DFT results

## Hf2InC MAX phase (P63/mmc), (20-21) surface
r2SCAN meta-GGA results
γ_surf: 2.01 J m-2

## Hf₂NbSi₂ (301) (P4/mbm, tetragonal)
r2SCAN meta-GGA results
γ_surf: 2.47 J m-2

## Ti₂SnC MAX phase (10-11)
r2SCAN meta-GGA results
γ_surf: 1.76 J m-2

## kotoite-type Mg₃(BO₃)₂ (011)
r2SCAN meta-GGA results
γ_surf: 0.92 J m-2

## LaPt₂B (10-11) (P6₂22, hexagonal)
r2SCAN meta-GGA results
γ_surf: 1.39 J m-2

## CuBC₄N₄ (110) (P-43m, cubic)
r2SCAN+rVV10 results
γ_surf: 0.36 J m-2

## Mo₃Pd₂N (211) (P4₁32, cubic)
r2SCAN meta-GGA results
γ_surf: 2.59 J m-2

## Heusler Co₂TiGe (211)
r2SCAN meta-GGA results
γ_surf: 2.48 J m-2